## RhCl(PF3)2_ads on rhodium (100)
detailed balance with unit sticking on RPBE//rev-vdW-DF2 results
remark: the same calculation in rev-vdW-DF2 missed its lab check on binding energies; a bond is so stretched that an adsorbate may be little more than its pieces; some starts fell apart, so it may be short-lived
log10 k_des(200 °C) in s⁻¹: -4.3
log10 k_des(300 °C) in s⁻¹: -0.6
log10 k_des(400 °C) in s⁻¹: 2.0

## adsorbed CH3CHCHN(CH3)CH3 on Al-terminated Ni2Al3(10-11)
detailed balance with unit sticking on r²SCAN+rVV10//rev-vdW-DF2 results
remark: the same calculation in rev-vdW-DF2 missed its lab check on binding energies
log10 k_des(200 °C) in s⁻¹: -5.2
log10 k_des(300 °C) in s⁻¹: -0.9
log10 k_des(400 °C) in s⁻¹: 2.1

## AlH2(acac) adsorbed on Al/Cu-terminated θ-CuAl2(101), acac: acetylacetonate
detailed balance with unit sticking on optB88-vdW//rev-vdW-DF2 results
remark: the same calculation in rev-vdW-DF2 missed its lab check on binding energies
log10 k_des(200 °C) in s⁻¹: 2.6
log10 k_des(300 °C) in s⁻¹: 5.6
log10 k_des(400 °C) in s⁻¹: 7.7

## CH2CO_ads on iridium (100)
detailed balance with unit sticking on optB88-vdW//rev-vdW-DF2 results
remark: the same calculation in rev-vdW-DF2 missed its lab check on binding energies
log10 k_des(200 °C) in s⁻¹: -5.3
log10 k_des(300 °C) in s⁻¹: -1.1
log10 k_des(400 °C) in s⁻¹: 1.7

## SiBr3I/C54-TiSi2(131) (Si/Ti-terminated, axis convention a < b < c)
detailed balance with unit sticking on r²SCAN+rVV10//rev-vdW-DF2 results
remark: the same calculation in rev-vdW-DF2 missed its lab check on binding energies; an adsorbate has partly split; some starts fell apart, so it may be short-lived
log10 k_des(200 °C) in s⁻¹: -8.1
log10 k_des(300 °C) in s⁻¹: -3.8
log10 k_des(400 °C) in s⁻¹: -0.9

## SiF3N(CH3)2 adsorbed on the Si/Ti termination of Ti5Si3(0001)
detailed balance with unit sticking on optB88-vdW//rev-vdW-DF2 results
remark: the same calculation in rev-vdW-DF2 missed its lab check on binding energies; the program warned about an electronic state
log10 k_des(200 °C) in s⁻¹: -3.1
log10 k_des(300 °C) in s⁻¹: 0.7
log10 k_des(400 °C) in s⁻¹: 3.3

## atomic F adsorbed on Al/Cu-terminated η2-CuAl(001) (axes b < c < a)
detailed balance with unit sticking on optB88-vdW//rev-vdW-DF2 results
remark: the same calculation in rev-vdW-DF2 missed its lab check on binding energies
log10 k_des(200 °C) in s⁻¹: -47.5
log10 k_des(300 °C) in s⁻¹: -36.7
log10 k_des(400 °C) in s⁻¹: -29.2

## SiH3OC(CH3)(CHC(CH3)(O)) adsorbed on Ni/Si-terminated NiSi(010) (axes b < a < c)
detailed balance with unit sticking on rev-vdW-DF2 results
remark: this method missed its lab check on binding energies; a lower, chelated state may have been missed
log10 k_des(200 °C) in s⁻¹: -11.8
log10 k_des(300 °C) in s⁻¹: -6.0
log10 k_des(400 °C) in s⁻¹: -1.9

## ZrI3 on aluminum-terminated D0₂₃-structured ZrAl3(110)
detailed balance with unit sticking on r²SCAN+rVV10//rev-vdW-DF2 results
remark: the same calculation in rev-vdW-DF2 missed its lab check on binding energies
log10 k_des(200 °C) in s⁻¹: -17.7
log10 k_des(300 °C) in s⁻¹: -11.6
log10 k_des(400 °C) in s⁻¹: -7.3

## Al(CH3CH(CH2)CH3)Cl2/NiAl(100) (Al-terminated)
detailed balance with unit sticking on RPBE//rev-vdW-DF2 results
remark: the same calculation in rev-vdW-DF2 missed its lab check on binding energies
log10 k_des(200 °C) in s⁻¹: 1.9
log10 k_des(300 °C) in s⁻¹: 4.7
log10 k_des(400 °C) in s⁻¹: 6.6

## Al(C2H5)Cl2 adsorbed on the Al/Ru termination of RuAl(110)
detailed balance with unit sticking on r²SCAN+rVV10//rev-vdW-DF2 results
remark: the same calculation in rev-vdW-DF2 missed its lab check on binding energies; the slab's lower magnetic state isn't used
log10 k_des(200 °C) in s⁻¹: -10.1
log10 k_des(300 °C) in s⁻¹: -5.2
log10 k_des(400 °C) in s⁻¹: -1.8

## SiHI3/HfSi(210) adsorption system (Si-terminated surface, crystal axes chosen so that b < c < a)
detailed balance with unit sticking on optB88-vdW//rev-vdW-DF2 results
remark: the same calculation in rev-vdW-DF2 missed its lab check on binding energies; an adsorbate has partly split; some starts fell apart, so it may be short-lived
log10 k_des(200 °C) in s⁻¹: -9.4
log10 k_des(300 °C) in s⁻¹: -4.9
log10 k_des(400 °C) in s⁻¹: -1.7